Simulation summary

[DFT-LDA] Cd₅ZnS₅Se [P2]: electron band mass = 0.09 mₑ
[DFT (PBEsol)] ordered Ga₀.₇₅Al₀.₂₅P [Cm] (remark: doubtful): electron band mass = 0.33 mₑ
[PBE+D3(BJ)] dipotassium sodium aluminum hexafluoride [Fm-3m]: electron band mass = 0.54 mₑ
[DFT (PBEsol)] ordered Ga₀.₂Al₀.₈N [Imm2] (remark: doubtful): electron band mass = 0.37 mₑ